Calculated properties

Crystal & Space group & Case & Method & Remark & Principal component of A(¹⁷O) with the smallest absolute value [MHz] & Principal component of A(¹⁷O) with the second-largest magnitude [MHz] & ¹⁷O HFC principal value A_ii (greatest in magnitude) [MHz] & Core-polarisation term of the isotropic ¹⁷O HFCC [MHz] \\
\hline
alpha-Al2O3 & R-3c & Zn on Al's site next to a vacancy of Al, charge -2, spin 1, about C1 symmetry, nucleus: O with 3 Al at 1.87 to 1.93 Å, with the most spin & HSE06 & - & 35.4 & 35.6 & -148 & 51.3 \\
HfZrO4 & Pc & La on Zr's site next to Si on Hf's site, polar orthorhombic phase, Hf and Zr in alternate (001) planes, charge 0, spin 1/2, about C1 symmetry, nucleus: O with 2 Hf at 2.09 to 2.22 Å, 1 O at 2.19 Å and 1 Zr at 2.20 Å, 2.19 Å from the atom with the most spin & HSE06 & a lower, rearranged state exists & -7.26 & -8.55 & -185 & 50.7 \\
monoclinic HfO2 & P21/c & Tc on Hf's site, charge 0, spin 3/2, about C1 symmetry, nucleus: O with 1 Tc at 1.97 Å and 2 Hf at 2.08 to 2.09 Å, 1.97 Å from the atom with the most spin & HSE06 & - & -1.53 & 4.80 & -6.61 & 2.13 \\